Simulation summary

* second intermediate in the aqueous oxidation of the Si-H bond of Si(SiH3)(NH2)(OH)-H (a cluster model of silicon with nitrogen) by H2O2, 3 further explicit waters, etchant at 1 mol/L, multistep oxidation; at this point: adduct: ωB97M-V/SMD//B3LYP-D4 Si-H Wiberg bond order (bond to the leaving group) 0.85, intrinsic atomic orbital charge on the central Si 1.19 e, intrinsic atomic orbital charge on the leaving H -0.22 e
* N in place of O in the a-SiO2 stack between W(110) electrodes, with an added 1.8 O/nm², at interface 1, 1.3 Å away from the last atomic plane of the electrode, bonded to 1×Si and 2×W, 8.8×10¹³ cm⁻²: DFT-PBEsol (remark: one site in one model; only its sign was checked against measurements) shift of the electron barrier (positive if the effective work function rises) -0.01 eV
* gas-phase dissociative electron attachment e⁻ + MoCl3(PMe3) → MoCl2(PMe3) + Cl⁻: ωB97M-V//ωB97X-D3(BJ) (remark: not checked against measurements; a ground state's spin is unsure) thermochemical threshold energy at 0 K 0.01 eV
* Os (P63/mmc, No. 194), free-standing wire, 0.96 nm across and running along [2-1-10],, 14 atoms per unit cell, T = 300 K, transport along the wire axis, projected onto atomic spheres: DFT-r2SCAN (remark: magnetic here, unlike the bulk, perhaps spuriously; functionals differ widely on its moments; another spin state competes) share of the ballistic conductance (on the undercoordinated atoms) 80.0 %
* B2 HgLi, r2SCAN-relaxed structure: PBEsol + Boltzmann transport with a constant mean free path (remark: not checked against measurements) transverse orbital magnetoresistance Δρ/ρ (averaged over three axes, with field times mean free path at 100 T nm) 0.39 %, transverse orbital magnetoresistance Δρ/ρ (averaged over three axes, with field times mean free path at 1000 T nm) 17 %, longitudinal orbital magnetoresistance Δρ/ρ (averaged over three axes, with field times mean free path at 100 T nm) 0.15 %, longitudinal orbital magnetoresistance Δρ/ρ (averaged over three axes, with field times mean free path at 1000 T nm) 5.8 %
* pristine Cu(111), C atom (in C4FeO4; bonded to O and Fe, and to Cu of the surface; one of 2 alike) of reacted Fe(CO)5 (split into C4FeO4 (on Cu) and CO (on Cu)), surface coverage 1.14 nm⁻²: r2SCAN+rVV10 (remark: other products may be lower) bond length C-O 1.17 Å, bond length C-Fe 1.82 Å, bond length C-Cu (to the surface) 2.11 Å, height above the adsorbate-free surface's top heavy atom 2.1 Å
* F at the Rh(111)/N-terminated wurtzite AlN(000-1) coincidence interface, solute occupying the most compressed Rh site, one per 0.75 nm², surface cells matched 4:3, rotated by 30°, AlN strained -0.1% and -0.1%: DFT-r2SCAN (remark: not checked against measurements; an idealized interface, with no sites tried inside the AlN) segregation energy from a substitutional site in bulk Rh (negative if bound) -1.73 eV
* surface-bound NH3 on (10-11)-oriented hexagonal MoSi2 with silicon termination: rev-vdW-DF2 shortest bond from adsorbate N to surface Si 1.99 Å, N-H bond length within the adsorbate 1.03 Å
* gaseous RuHCl3: PBE0-D3(BJ)//ωB97X-D3(BJ) (remark: a ground state's spin is unsure) energy of the triplet relative to the singlet -4.0 kJ/mol
* alpha-Al2O3, tantalum replacing aluminum (Ta_Al): DFT-HSE06 distance from the Ta atom to its nearest neighbour, O (charge +2) 1.90 Å, displacement of the Ta atom from the lattice site (charge +2) 0.04 Å, distance from the Ta atom to its nearest neighbour, O (charge +1) 1.91 Å, displacement of the Ta atom from the lattice site (charge +1) 0.07 Å, distance from the Ta atom to its nearest neighbour, O (charge 0) 2.01 Å, displacement of the Ta atom from the lattice site (charge 0) 0.06 Å
* otherwise H-covered Si(001)-2×1, reaction SiHCl3(g) → SiHCl2* + Cl* (dissociative adsorption; SiHCl2 goes to the P atom and Cl to the Si atom) at the two atoms of one dimer (bare Si and bare P), 2.36 nm² cell: r2SCAN+rVV10 (remark: this method missed its lab check on barriers; the saddle covers only part of the step) activation barrier (from the adsorbed state) 0.60 eV, transition-state energy (relative to the separated reactants) 0.24 eV, reverse barrier 0.95 eV, overall barrier (largest rise from any state to a later one) 0.60 eV
* a-In–Ga–Zn–O with cation ratio In:Ga:Zn = 1:4:1, O atom (bonded to 3 Ga; 2.94 Å from the defect) at an O vacancy holding one H (charge +1; as H on metal; the missing O was bonded to 3 Ga; nearest metals Ga at 1.8 Å, Ga at 2.0 Å, Ga at 2.2 Å, Ga at 3.1 Å and Zn at 3.1 Å): LAK on r2SCAN geometries (remark: such values missed their lab check; a learned potential made the glass) quadrupole coupling C_Q of ¹⁷O 4.84 MHz